Computed values

orthorhombic Co2Mn2N [Cmmm]; DFT-PBEsol (remark: doubtful); spin polarisation near the Fermi level: 38.03 %
GdFe2Ge2 [I4/mmm]; DFT-PBEsol (remark: doubtful: the run may have ended in a false, metastable or unconverged electronic or spin state); spin polarisation near the Fermi level: 33.12 %